Computed values

1. In3Sn2PbSb3 (R3, No. 146): LDA (remark: doubtful: it includes the strain energy of another functional's geometry) enthalpy of mixing ΔH_mix from the P3m1 end members InSnSb and InPbSb 1.375 meV per atom